Simulation summary

| Formula | Space group | System | Method | Remark | Result |
|---|---|---|---|---|---|
| Ni2Al3 | P-3m1 | C on Al's site, the 1a Al site | r²SCAN | - | relaxation volume (180-site supercell) -7.8 Å³; distance from the defect atom to the nearest Ni atom 1.96 Å; displacement of the C defect atom from the center of its site 0.44 Å; Bader charge of the C defect atom -0.86 e |
| dissociation of C8H5O4⁻ into H⁺ and C8H4O4²⁻ in water | - | ligand, in any protonation state: phthalate | PBE0-D3(BJ)/SMD//B3LYP-D4 with 12 explicit outer waters | the method's mean absolute error on like measurements is 1.6 log units | pKa at 25 °C 2.8 |
| reaction Al(CH3CH(CH2)CH3)(CH3CH(CH3)O)* → Al(CH3CH(CH3)O)* + CH3CH(CH2)CH3* on Al-terminated Al3Ti(110) | - | - | rev-vdW-DF2 | this method puts whole depositions too far uphill | reaction energy (each species adsorbed separately) 0.99 eV |
| isolated neutral Mn–Ge atom pair | - | lowest electronic state found, relative to the separate atoms | scalar-relativistic LDA | not checked against measurements | interaction energy (0.25 Å apart) 8459.3 eV; interaction energy (0.3 Å apart) 5493.0 eV; interaction energy (0.35 Å apart) 3778.7 eV; interaction energy (0.4 Å apart) 2589.7 eV; interaction energy (0.45 Å apart) 1784.6 eV; interaction energy (0.5 Å apart) 1264.3 eV |
| amorphous Ta2O5 with 4.7×10¹⁴ OH/cm² | - | tetrakis(dimethylamido)hafnium adsorbed on a full inhibitor layer of acetic acid (bound by AcOH + OH* → C2H3O2* + H2O; 3.9 per nm²), 1.27 nm² cell | transition-state theory on r²SCAN+rVV10 | not checked against measurements; one patch of a glass that a learned potential made; the slab has a lower form; with estimated vibrations | log10 of the rate constant of molecular desorption in s⁻¹ (150 °C) 12.8 |
| amorphous InGaZnO4 of low density (5.53 g/cm³) | - | O atom (bonded to 2 In and 1 Zn at 1.96 to 2.07 Å), defect-free, quenched sample 8 | r²SCAN | such values missed their lab check; a learned potential made the glass | quadrupole coupling C_Q of ¹⁷O 5.06 MHz; field-gradient asymmetry η 0.41 |
| free-standing HfO2 slab (parent phase: monoclinic P21/c, orientation: (010), cation layers: 6) | - | bare | r²SCAN+rVV10 | not checked against measurements | mean bond length of O bound to 2 cations (at the surface) 1.98 Å; mean Bader charge of O bound to 2 cations (at the surface) -1.24 e; mean bond length of O bound to 4 cations (at the surface) 2.21 Å; mean Bader charge of O bound to 4 cations (at the surface) -1.37 e |
| isolated neutral Sn–Pt atom pair | - | lowest electronic state found, classical scattering by the repulsive part of the potential, by centre-of-mass energy | scalar-relativistic MP2 | not checked against measurements | momentum-transfer cross section (at 100 eV) 5.65 Å²; momentum-transfer cross section (at 300 eV) 3.77 Å² |